Calculated properties

formula & space group & theory & D$_{calc}$ [g/cm3] & decomposition energy ΔE$_{d}$ (compound minus competing phases) [meV per atom] & atomisation energy per atom [eV per atom] \\
\hline
Rb2SiS3 & C2/m & r2SCAN+rVV10 & 2.82 & -40 & 3.94 \\